amorphous In-Ga-Zn-O (In:Ga:Zn = 1:1:2), Zn atom (bonded to 4 O at 1.95 to 2.03 Å), defect-free, quenched sample 5; r2SCAN with semicore states (remark: such values missed their lab check; a learned potential made the glass; the sign means little, as η is near 1); ⁶⁷Zn NQCC (C_Q): 8.4 MHz
4H-SiC (P63mc), Cr on Si's site, on the quasi-cubic site of Si, net spin 3 μB at charge -1 and 4 μB at charge -2; DD-r2SCAN; (1−/2−) charge transition level above the VBM: 3.20 eV; (1−/2−) charge transition level below the CBM: 0.30 eV; vs observed: SiC (4H, P63mc): defect level below the conduction band 0.18 eV (for Cr, double acceptor, (-/2-) charge transition, quasicubic site, 51Cr implanted, DLTS)
O-precovered Ru(0001) (θ = 0.25 ML, hcp hollows, 2×2 structure), MoO2Cl2 adsorbed, 1.01 nm² cell, gas at 10 Pa; transition-state theory on r2SCAN+rVV10 (remark: not checked against measurements); base-10 logarithm of the equilibrium fractional coverage of the intact adsorbate at 250 °C, without reactions: 0.0
gas-phase dissociative electron attachment e⁻ + AlMe2Br → AlMeBr + CH3⁻; PBE0-D3(BJ)//ωB97X-D3(BJ) (remark: not checked against measurements); thermochemical threshold E_th(0 K): 3.44 eV
isolated slab with 7 metal-atom layers built from bulk P21/c Hf0.5Zr0.5O2 in the (101) orientation, Hf and Zr in alternate planes, bare; HSE06 on r2SCAN+rVV10 geometries (remark: not checked against measurements); specific surface energy (mean of both faces): 1.63 J/m²; ΔE vs. bulk monoclinic (P21/c): 599.4 meV per cation; magnitude of the vacuum-level step across the film: 0.01 eV
gas-phase electron-impact dissociative ionization e + WSCl3 → WSCl2⁺ + Cl + 2e; CCSD(T)//ωB97X-D3(BJ) (remark: not checked against measurements; some of this molecule's thresholds have a large triples correction); thermochemical threshold E_th(0 K): 12.01 eV
a vacancy of O at the 180° domain wall on (010) in polar orthorhombic (Pca21) HfO2, with the tetragonal pattern reversed and the polar layers in register, which is locally Pbca, at +1% biaxial strain across the polar axis, charge 0, defect at (0.25, 0.75, 0.25) of the non-polar parent's cell, 3-fold O site, one defect per 53 Å² of wall; HSE06 on r2SCAN+rVV10 geometries (remark: not checked against measurements); defect binding energy at the domain wall, where positive values favour binding: 0.008 eV; magnitude of the energy change of the defect from one domain to the other: 0.000 eV
otherwise clean silicon (001)-(2×1) surface, reaction CH3* + H* → CH4(g) (recombinative desorption) at neighbouring atoms of two dimers in one row (Si-CH3 and Ge-H), 2.36 nm² cell; r2SCAN+rVV10 (remark: this method missed its lab check on barriers); activation energy: 2.59 eV; reverse reaction barrier relative to the adsorbed product state: 1.43 eV
amorphous InGaZnO4 (cooled at 270 K/ps), O atom (bonded to 2 In and 1 Ga; 2.39 Å from the defect) at interstitial H (charge -1; as H on metal; nearest metals Ga at 1.6 Å, Ga at 2.0 Å, In at 2.6 Å, Zn at 3.5 Å and Zn at 3.5 Å); HSE06 on r2SCAN geometries (remark: such values missed their lab check; a learned potential made the glass; usually not the lowest form at this charge); C_Q (e²qQ/h) of ¹⁷O: 6.01 MHz
gas-phase dissociative electron attachment e⁻ + SiMe3(CF3) → SiMe3 + CF3⁻; B2GP-PLYP-D3(BJ)//ωB97X-D3(BJ) (remark: not checked against measurements); thermochemical threshold E_th(0 K): 2.28 eV
(101) facet of SiO2 (α-cristobalite) terminated by NH2 at an areal density of 4.9 nm⁻², band of the antisymmetric N-H stretch of NH2 bonded to Si (4 modes per cell) at the reacting site after the step N-H* + HfCl4 → N-HfCl3* + HCl, 1.6 nm² cell; DFT (PBEsol) (remark: not checked against measurements; one of several forms of this termination; the product may have lower forms); infrared band strength per cell for out-of-plane polarisation: 21 km/mol
bixbyite In2O3, interstitial N (N_i), in its lowest form at each charge; DD-r2SCAN (remark: not checked against measurements); V_rel (q = +1, E_F = VBM): 10.1 Å^3; charge-state +1 relaxation volume, Fermi level pinned to the conduction band edge: 15.8 Å^3
theta-Al2O3, complex of an O vacancy and O-site Cl (V_O–Cl_O), in the lowest form on its migration path; HSE06 hybrid DFT (remark: not checked against measurements); V_rel (q = +3, E_F = VBM): 11.3 Å^3; charge-state +3 relaxation volume, Fermi level pinned to the conduction band edge: 33.2 Å^3
wurtzite Al0.67Sc0.33N alloyed with Mg at 8.33% of the metal sites and O at 8.33% of the non-metal sites, stress-free, one quasi-random Al28Sc16Mg4N44O4 cell; r2SCAN+rVV10 (remark: this method missed its lab check); ion-clamped dielectric constant perpendicular to c: 4.86; ε_∞,∥: 5.07
CsCl-type RuAl, Ru-site Ge (Ge_Ru); DFT (PBEsol) (remark: not checked against measurements); formation energy change ΔE_form for a -1.5% hydrostatic change in cell volume: 68 meV; formation energy change ΔE_form for a +1.5% hydrostatic change in cell volume: -71 meV; change in defect formation energy at -2% biaxial strain in the (001) plane: 61 meV; change in defect formation energy at +2% biaxial strain in the (001) plane: -130 meV; formation energy change ΔE_form (uniaxial stress ∥ [100], -1% strain): 13 meV; formation energy change ΔE_form (uniaxial stress ∥ [100], +1% strain): -20 meV
SiH3N(CH3)2/Mo(111) adsorption system; r2SCAN+rVV10//rev-vdW-DF2 (remark: the same calculation in rev-vdW-DF2 missed its lab check; some starts fell apart, so it may be short-lived); adsorption energy E_ads (negative = bound): -2.56 eV; formation energy with CH4(g), NH3(g), SiH4(g) and H2(g) as reference species: -0.71 eV
bare Cu(111) surface, reaction [C2H5O]* + Ru(EtCp)2 → EtCp* + [C2H5O]Ru(EtCp) (Ru(EtCp)2 = bis(ethylcyclopentadienyl)ruthenium) at a full inhibitor layer of ethanol (bound by EtOH → C2H5O* + ½ H2; 4.7 per nm²), less one molecule per cell,, 1.48 nm² cell, gas at 10 Pa; transition-state theory on optB88-vdW//r2SCAN+rVV10 (remark: not checked against measurements; a lower path may exist; an inhibitor lifts off the surface, over an unknown barrier; from a constrained structure, not a true saddle; with estimated vibrations); log10 of the net turnover frequency in s⁻¹ at 150 °C, neglecting competing reactions: -19.7; log10 of the net turnover frequency in s⁻¹ at 250 °C, neglecting competing reactions: -15.6; log10 of the net turnover frequency in s⁻¹ at 350 °C, neglecting competing reactions: -13.0
β-Si3N4(0001) with 6.0 NH2/nm² and 6.0 NH/nm², band of the antisymmetric Si-N stretch of NH bonded to two Si (mixed with the bend of NH bonded to two Si; one mode per cell) at the reacting site before the step N-H* + MoF6 → N-MoF5* + HF, 1.5 nm² cell; rev-vdW-DF2 (remark: not checked against measurements; less sure, as it couples to atoms that were held); infrared band strength per cell for out-of-plane polarisation: 3.5 km/mol
aqueous cleavage of the Si-O bond of SiF3-OSi(CH3)3 (a cluster model of a silylated oxide or low-k film) by H3PO4, 3 further explicit waters, etchant at 1 mol/L, associative path; LC-ωPBE-D3(BJ)/SMD//B3LYP-D4 (remark: this method missed its lab check); ΔG‡ of TS4 (Si–O bond scission) measured from the separated reactants at 25 °C: 52.8 kJ mol⁻¹; ΔG of the product complex vs. separated reactants (25 °C): 33.2 kJ mol⁻¹
F on O's site in amorphous In-Ga oxide (In:Ga = 3:1), at an O site originally bonded to Ga at 1.84 Å, Ga at 1.88 Å, In at 2.18 Å, Fermi level at the conduction band minimum, against ½F2 and ½O2; r2SCAN meta-GGA (remark: a learned potential made the glass; not checked against measurements; one site in one model; in a larger cell the conduction band may take its electrons); formation energy in charge state -1: 1.21 eV
an isolated pair of neutral Se and Hg atoms, lowest electronic state found; scalar-relativistic r2SCAN; E_HOMO at R = 0.35 Å: -4.38 eV; E_HOMO at R = 0.4 Å: -4.25 eV; E_HOMO at R = 0.45 Å: -2.99 eV; E_HOMO at R = 0.5 Å: -3.36 eV; E_HOMO at R = 0.6 Å: -2.92 eV; E_HOMO at R = 0.7 Å: -3.06 eV
amorphous In-Ga-Zn-O (In:Ga:Zn = 4:2:3), In atom (with a share of the trapped electrons; neighbours O at 2.11, 2.15, 2.27 and 2.45 Å; nearest metal Ga at 2.71 Å; 1.77 Å from the defect) at an O vacancy holding one H (charge -1; as H on metal; the missing O was bonded to 1 In, 1 Ga and 1 Zn; nearest metals Ga at 1.4 Å, In at 1.8 Å, Zn at 2.2 Å, In at 3.2 Å and Zn at 3.3 Å); r2SCAN meta-GGA (remark: a learned potential made the glass; it may ionize in a larger cell; metals trap two of the electrons, and in HSE06 such forms are almost never as stable as charge +1); gain ΔN_s in sphere-integrated s-state occupation, referenced to the same atom in the defect-free system: 0.15
a (001) superlattice of rock-salt MgO and CaO, 1 and 1 cation planes in turn, stress-free, space group P4/mmm, pseudocubic axes a ≤ b; PBEsol on r2SCAN+rVV10 geometries (remark: not checked against measurements); average oxygen Born charge along a: -2.22 e; average Z*_bb(O): -2.22 e; ⟨Z*_cc⟩ of O: -2.21 e
isolated slab with 6 metal-atom layers built from bulk P21/c ZrO2 in the (001) orientation, with 2 HF taken up on each face per 27 Å² cell; one-shot HSE06 on r2SCAN+rVV10 orbitals and geometries (remark: this method missed its lab check; sensitive to the arrangement of H; the k-mesh can miss a band edge); mean bulk-based ionization potential (IP) of the top and bottom surfaces: 8.08 eV